DFT results

r2SCAN+rVV10 run on KSbS2 in P21/c, (021) surface finished: γ_surf = 0.31 J/m2
DFT (r2SCAN) run on (101) orthorhombic NbCuGe surface in #62 finished: γ_surf = 1.93 J/m2
DFT (r2SCAN) run on (001) orthorhombic LiPbInO4 surface in #74 finished: γ_surf = 0.98 J/m2
r2SCAN+rVV10 run on (100) orthorhombic SrBi2Nb2O9 surface in #36 finished: γ_surf = 1.00 J/m2
r2SCAN+rVV10 run on (001) orthorhombic C6O3N6 surface in #19 (remark: perhaps lowered by a distortion) finished: γ_surf = 0.09 J/m2
r2SCAN+rVV10 run on (210) cubic ordered InSb0.25As0.75 surface in #215 finished: γ_surf = 0.79 J/m2
DFT (r2SCAN) run on (331) cubic ordered Ga0.875Al0.125P surface in #216 (remark: may be polar) finished: γ_surf = 1.20 J/m2
r2SCAN+rVV10 run on Li2BeI4 in I-42m, (213) surface finished: γ_surf = 0.26 J/m2
DFT (r2SCAN) run on (210) FeB-type HfSi surface finished: γ_surf = 1.58 J/m2
DFT (r2SCAN) run on (01-13) trigonal Sc3Cu2Ga surface in #164 finished: γ_surf = 1.45 J/m2
DFT (r2SCAN) run on (010) orthorhombic Sc2SeS2 surface in #71 finished: γ_surf = 0.45 J/m2
DFT (r2SCAN) run on (331) 3C-GaP surface (remark: may be polar) finished: γ_surf = 1.23 J/m2 [experiment: GaP (F-43m): surface energy 0.94 J/m² ((110) face, fracture energy, fracture experiments)]